{"formula": "MgZnO2", "sg": "P3m1, no. 156", "xc": "optB88-vdW", "lowest optical-branch frequency at the BZ center (negative for an imaginary mode) [cm-1]": 147.2}